DFT results

Formula  Symmetry  System  Method  Remark  Highest phonon wavenumber at q = 0 (without LO–TO splitting) [cm-1]
TaPd₂  Immm  +3.6% biaxial strain in the (001) plane  HSE  without LO-TO splitting  212
BaAgBiSe₃  P2₁/m  -  GGA-PBEsol  without LO-TO splitting  159
TiWSSe₃  P3m1  -  r2SCAN+D3(BJ)  without LO-TO splitting  393
W3S5Te  Cm  -  GFN1-xTB (tight binding)  doubtful: it relaxed to a cell whose proportions differ from the given one's by over 8%; without LO-TO splitting  430
Cu₂Al₃  P3̄m1  on the lattice of Ru2Al3  GGA-PBEsol  without LO-TO splitting  331
Lu₆AlGaN₂  Fm3̄m  on the lattice of Sc6AlGaN2  HSE  without LO-TO splitting  606
Ag2Al2Se3Te  C2  -  PET-OMAD-S (machine-learned potential)  without LO-TO splitting  345
ordered CdS₀.₅Te₀.₅  R3m  -  r²SCAN  without LO-TO splitting  256
MgCdHg2Se4  Pm  -  r2SCAN+D3(BJ)-ATM  without LO-TO splitting  281
L21 ScCu₂In  -  -2% biaxial strain in the (001) plane  r²SCAN  without LO-TO splitting  247
MnAlSn  Pnma  -1.6% biaxial strain in the (001) plane  PET-OMat-S (machine-learned potential)  without LO-TO splitting  344
TaNiAl  Imma  -  GGA-PBEsol  without LO-TO splitting  531
ScInN2  Amm2  -  r²SCAN  without LO-TO splitting  577
MgZn₂PBr₃  Pm  -  r²SCAN  without LO-TO splitting  401
SrMg3SnN4  Cm  +0.75% biaxial strain in the (001) plane  GGA-PBEsol  without LO-TO splitting  698
calcium hexafluoroplumbate  R3̄  -  SevenNet-0 (machine-learned potential)  doubtful: it relaxed to a cell whose proportions differ from the given one's by over 8%; without LO-TO splitting  523
ZnGa₂S₂Te₂  C2  -  r2SCAN+D3(BJ)-ATM  without LO-TO splitting  327
HfTiMnAu  P4mm  on the lattice of HfTiMnNi  HSE  without LO-TO splitting  369
SrCaNBr  R3̄m  -  GGA-PBEsol  without LO-TO splitting  464
LaIrZn  P6̄m2  +0.8% uniaxial strain along [1-100]  HSE  without LO-TO splitting  216
Li₃Tl  Fm3̄m  at 1.5 GPa  r²SCAN  without LO-TO splitting  368
Y₄Se₃O₄  Amm2  -  MACE-MPA-0 (machine-learned potential)  without LO-TO splitting  471
InGa2AsBi2  I-4m2  -  GGA-PBEsol  without LO-TO splitting  213
In₃PO₇  R3m  -  GGA-PBEsol  without LO-TO splitting  1020